Simulation summary

Q: What does HSE06 hybrid DFT give for Ir at the Nb position in orthorhombic perovskite KNbO₃ (on 1 of 6 sublattice sites) (remark: doubtful)?
A: The theoretical maximum bandgap in the neighbourhood of the Fermi energy is 1.381 eV.

Task: estimate the DFT-LDA result for monoclinic LaYSc₂O₈ [Cm, No. 8] (remark: doubtful: it includes the strain energy of another functional's geometry).
Answer: energy relative to the composition-weighted average of YScO₄ and LaScO₄ in their Cm forms 14.15 meV per atom

Q: What does DFT-LDA give for tetragonal Na₂CdSiSe₄ [I4̄2m, No. 121]?
A: The hole effective mass (harmonic mean over directions) is 0.832 m_0.

Task: estimate the HSEsol result for the (100) facet of tetragonal Ba₂SrFeO₆ [I4/m, No. 87] (film thickness 5.9 Å).
Answer: highest spin magnetic moment among all atomic sites 2.303 μ_B

Task: estimate the DFT (PBEsol) result for Br at the Cl position (site 2 of 2) in rhombohedral RbCl [R3m, No. 160] (on 1 of 14 sublattice sites).
Answer: substitution energy 0.31 eV

Q: What does PBEsol+DMFT give for P at the S position in rhombohedral Ag₃VSSe₃ [R3m, No. 160] (on 1 of 4 sublattice sites)?
A: The largest persistent d-electron local moment in the paramagnet is 0.037 μ_B and the maximum equal-time d-shell moment is 1.748 μ_B.

Task: estimate the HSE06 hybrid DFT result for tetragonal Ru₂Co₃Al₅ [P4/mmm, No. 123].
Answer: theoretical bandgap 0.00 eV

Q: What does DFT (PBEsol) give for the (001) facet of cubic ZrS₂ [Fd3̄m, No. 227] (film thickness 7.7 Å)?
A: The electron affinity χ is 5.23 eV.

Q: What does DFT (PBEsol) give for the (100) facet of orthorhombic Ba₃Ge₄ [Immm, No. 71] (film thickness 8.5 Å)?
A: The electron work function is 2.84 eV.

Task: estimate the HSE06 hybrid DFT result for Si at the In position in monoclinic InAl₄P₅ [Cm, No. 8] (on 1 of 5 sublattice sites) (remark: doubtful: it includes the strain energy of another functional's geometry).
Answer: substitution energy 1.37 eV

Task: estimate the r2SCAN meta-GGA result for Ta substituting for Nb in Cs2NaNbOF5 [I4mm] (1 in 4) (remark: doubtful: two programs disagree under PBEsol).
Answer: c lattice constant 8.740 angstrom and average nearest-neighbor distance at the doped site 1.783 angstrom

Q: What does GFN1-xTB (tight binding) give for tetragonal SiC [P4₂/mnm, No. 136]?
A: The conduction-band effective mass is 0.51 m_0.
When SiC (alpha, wurtzite, P63mc) is measured, the electron mass is 0.6 m_e (300 K).

Q: What does HSE06 hybrid DFT give for rhombohedral Cu₂ZnO₄ [R3m, No. 160]?
A: The DOS within ~0.4 eV of EF is 0.376 states/eV per atom.

Task: estimate the rSCAN result for monoclinic SrHBr₂ [Pm, No. 6] (remark: doubtful: it includes the strain energy of another functional's geometry).
Answer: enthalpy of formation -1.89 eV per atom

Task: estimate the r2SCAN meta-GGA result for orthorhombic CaLa₃Pt₂ [Pmc2₁, No. 26].
Answer: bulk modulus 51 GPa

Task: estimate the r2SCAN+SOC result for the (010) facet of monoclinic Ag₂Al [P2₁/m, No. 11] (film thickness 10.4 Å).
Answer: theoretical bandgap 0.00 eV

Task: estimate the r2SCAN meta-GGA result for Pt at the vanadium position in B-V₂O₅ (x_Pt = 25%).
Answer: total magnetic moment per cell 1 μ_B and highest spin magnetic moment among all atomic sites 0.388 μ_B

Task: estimate the DFT-LDA result for a 2D sheet of monoclinic Pt₂S₃Se [P2₁/m, No. 11] (2L).
Answer: electron affinity χ 4.93 eV

Q: What does HSE12s give for Ti4Bi3Sb [R3]?
A: The DOS within ~0.4 eV of EF is 0.473 states/eV per atom and the energy relative to the composition-weighted average of TiBi and TiSb in their P213 forms is 5.007 meV per atom.

Q: What does r2SCAN-L give for Fe substituting for V in ilmenite-type CuVO3 [R-3] (1 in 8)?
A: The total magnetic moment per cell is 3 μ_B and the highest spin magnetic moment among all atomic sites is 3.689 μ_B.

Q: What does r2SCAN meta-GGA give for a (001) slab of AgSnMnTe₃ (~9 Å thick, indexed on the ordered crystal's axes, outermost Te replaced by S)?
A: The theoretical bandgap is 0.00 eV.

Q: What does DFT (PBEsol) give for N substituting for S in Cs2WSBr5 [I4mm] (1 in 4) (remark: doubtful: the average over energy may be far from the value at the Fermi level itself, and can even change the other way)?
A: The DOS within ~0.4 eV of EF is 0.377 states/eV per atom.

Task: estimate the DFT-LDA result for As at the Al position in delafossite AgAlO₂ [R3̄m, No. 166] (on 1 of 16 sublattice sites) (remark: doubtful: it includes the strain energy of another functional's geometry).
Answer: substitution energy 6.78 eV

Task: estimate the DFT (PBEsol) result for cubic K₃NaH₄ [Pm3̄m, No. 221].
Answer: volume 20.0 Å^3/atom

Q: What does DFT (PBEsol) give for the (110) facet of tetragonal Co₅InAl₄ [P4/mmm, No. 123] (film thickness 4.0 Å)?
A: The specific surface energy is 2.18 J m⁻².

Q: What does DFT-LDA give for the (001) surface of Rb2TcBr2I4 [C2/m] (18.9 Å film) (remark: doubtful: a label or description may not fit the structure that was computed)?
A: The electron work function is 5.37 eV.

Task: estimate the r2SCAN+rVV10 result for rhombohedral Ge₃AsO₄F₃ [R3, No. 146].
Answer: 50th-percentile optical transition energy 7.633 eV

Q: What does r2SCAN meta-GGA give for tetragonal MgRh₄Zn₂In [P4/mmm, No. 123]?
A: The unit-cell parameter a is 4.338 angstrom and the c lattice constant is 6.132 angstrom.

Task: estimate the r2SCAN meta-GGA result for orthorhombic BaSrGa₄Te₈ [C222, No. 21].
Answer: conduction-band effective mass 0.26 m_0

Q: What does PET-MAD-S 1.6 (machine-learned potential) give for monoclinic BaSrSi₄ [P2/m, No. 10]?
A: The volume is 24.5 Å^3/atom.

Q: What does PET-OMat-S (machine-learned potential) give for neutral B in an interstitial position in tetragonal TaNi [P4/mmm, No. 123] (Ni-rich limit, 32-atom supercell)?
A: The defect formation energy is 0.35 eV.

Task: estimate the DFT (PBEsol) result for a neutral missing Ge atom (site 4 of 5) in monoclinic Sn₄SiGe₅ [Cm, No. 8] (30-atom supercell, elemental reference states).
Answer: defect formation energy 1.03 eV